Calculated properties

Task: estimate the SevenNet-0+D3(BJ) (machine-learned potential) result for Ga4Se3Te (P3m1, trigonal).
Answer: mean atomic volume 25.9 A^3/atom

Task: estimate the PBE+D3(BJ) result for In2SeS (P-6m2).
Answer: stiffness matrix element C13 13.57 GPa, stiffness matrix element C33 39.82 GPa and stiffness matrix element C44 9.46 GPa

Task: estimate the DFT (LDA) result for buetschliite (C2CaK2O6) (under biaxial strain of -2% in the (10-10) plane).
Answer: strain energy E_s 3.908 meV/atom and ⟨σ_∥⟩ (tension positive) -2.492 GPa

Q: What does DFT-PBEsol give for Y2Pt8GaAl (Cmmm) (on the lattice of Y2Ni8GaAl)?
A: The density of states within about 0.4 eV of the Fermi energy is 0.318 states/eV per atom.